Crystal  Space group  System  Method  Longest distance from Ta to its first shell of neighbours [Å]  Mean transverse strain [%]
Ta9Ir  C2/m  uniaxial strain ε = -1% along [010]  r2SCAN  3.315  0.368